First-principles data

Q: What does RPBE on r2SCAN+rVV10 geometries give for a shorted metal-ferroelectric-metal structure of Pca2_1 HfO2(111) with Ru(0001) as top and bottom electrodes (6 cation planes thick, hcp Ru strained to fit the film, abrupt single-domain model, polarization counted from cubic fluorite, with 1 O added for each outermost cation at its top interface, polarized toward the top interface) (remark: not checked against measurements)?
A: The shift of the top interface's electron barrier from the stoichiometric interface's is 0.68 eV.

Q: What does PBEsol at r2SCAN's lattice give for interstitial O next to interstitial O in HfO2 (Pca21) (charge +2, at a 3-fold site of O, C1 symmetry, local vibrational mode: the highest of 3, mainly a stretch of O-O) (remark: its lab check passed, but had no case like this)?
A: The harmonic wavenumber is 938 cm-1.

Q: What does ωB97X-D3(BJ) give for the gas-phase ligand-exchange TS for SiBr4 + In(CH3)3 → SiBr3CH3 + In(CH3)2Br (S = 0 pathway)?
A: The In-Br distance (forming bond) is 2.74 Å and the In-Br Mayer bond order (forming bond) is 0.31.

Q: What does r2SCAN+rVV10 give for one Sr adatom on free-standing monolayer 1H-MoS2 with a 21.8° pentagon/heptagon tilt grain boundary (S-S bonded) (remark: not checked against measurements)?
A: The barrier to pass through the sheet from where it lands is 4.75 eV.

Task: estimate the LAK on r2SCAN geometries result for an O atom (bonded to 4 Ga; to 3 Ga without the defect; 2.88 Å from the defect) at an O vacancy holding two H (charge +2; as one H on metal and a hydroxyl; the missing O was bonded to 3 Ga; nearest metals Ga at 1.8 Å, Ga at 1.8 Å, Ga at 2.3 Å, Ga at 2.9 Å and Ga at 3.3 Å) in amorphous form of Ga2O3 (remark: such values missed their lab check; a learned potential made the glass).
Answer: quadrupole coupling C_Q of ¹⁷O -3.16 MHz

Task: estimate the r2SCAN + T-matrix result for C on Al's site in α-Al2O3 (R-3c) (charge -1) (remark: not checked against measurements; the defect's scattering is probably a little low; a charged defect's resonance can depend on the cell's size).
Answer: lowest resonant phonon-scattering frequency (sharp or broad, from the scattering phase shifts) 6.5 THz

Task: estimate the PBEsol ΔSCF on r2SCAN+rVV10 geometries result for a surface Si atom (bonded to 4 Ni and Si, and to N of the adsorbate; level with the adsorbate-free surface's top heavy atom; one of 3 alike) beside intact adsorbed W(NtBu)2(NMe2)2 on clean (010) face of orthorhombic NiSi (Pnma, shortest axis b) (adsorbate coverage of 0.44 per nm²) (remark: its lab check passed, but had no case like this; the thin slab distorts; the surface is metastable, as it has a lower form; partly dissociated, with a bond stretched by over 18%).
Answer: core-level Si 2p3/2 binding energy (from the Fermi level, calibrated to one measured line) 99.84 eV and core-level Si 2p3/2 binding-energy shift (relative to the substrate's own line) 0.07 eV

Q: What does r2SCAN+rVV10 give for a (001)-oriented ferroelectric PbZr0.5Ti0.5O3 film (P4mm) sandwiched between short-circuited cobalt-terminated CoAl(001) electrodes (17 cation planes thick, ending in (Zr,Ti)O2, ordered alloy, CsCl-type CoAl strained to fit the film, abrupt single-domain model, at the interface that the polarization points away from) (remark: not checked against measurements)?
A: The areal density of contacts from the film's O to the electrode's Co is 12.6 per nm², the shortest length of contacts from the film's O to the electrode's Co is 1.86 Å, the mean length of contacts from the film's O to the electrode's Co is 1.86 Å, the areal density of contacts from the film's Zr to the electrode's Co is 12.6 per nm², the shortest length of contacts from the film's Zr to the electrode's Co is 2.94 Å and the mean length of contacts from the film's Zr to the electrode's Co is 2.94 Å.